Computed values

## a-InGaZnO4 (cooling rate 270 K/ps), Ga atom (bonded to 4 O at 1.84 to 1.94 Å), melt-quench model no. 2, without defects
r2SCAN with semicore states results
remark: such values missed their lab check; a learned potential made the glass; the sign means little, as η is near 1
⁷¹Ga QCC (C_Q): 31.2 MHz